{"compound": "a-In–Ga–Zn–O with cation ratio In:Ga:Zn = 2:2:1", "system": "Zn atom (bonded to 4 O; 3.29 Å from the defect) at interstitial H (charge -1; as H on metal; nearest metals Ga at 1.6 Å, In at 2.5 Å, Zn at 3.3 Å, Zn at 3.3 Å and In at 3.3 Å)", "method": "r2SCAN meta-GGA", "remark": "not checked against measurements; a learned potential made the glass; usually not the lowest form at this charge; without the cell's charged background, about 0.2 eV higher per unit of positive charge; with the core hole its sign may differ", "Zn 1s BE shift (initial state only) vs. mean Zn BE of the defect-free film [eV]": -0.30, "Zn 1s binding energy shift in the initial-state approximation, relative to the same atom without the defect [eV]": 0.09}